According to r2SCAN, an O atom (bonded to 2 In and 1 Zn; 2.87 Å from the defect) at an O vacancy holding one H (charge +1; as H on metal; the missing O was bonded to 2 In and 1 Zn; nearest metals In at 2.1 Å, In at 2.1 Å, Zn at 2.7 Å, Zn at 3.6 Å and Zn at 3.6 Å) in amorphous InGaZnO4 of low density (5.53 g/cm³) (remark: not checked against measurements; a learned potential made the glass; without the cell's charged background, about 0.2 eV higher per unit of positive charge; with the core hole its sign may differ) has an O 1s binding energy shift without final-state effects, relative to the O average in the defect-free film of -0.23 eV and a defect-induced initial-state shift in the O 1s binding energy of the same atom of 0.18 eV.